Task: estimate the r²SCAN result for Pd_Ni (next to 2 Co, 3 Ni and 6 Si) in orthorhombic Co3Ni3Si4 in Pmm2 (1/12 substitution).
Answer: energy of substitution 0.25 eV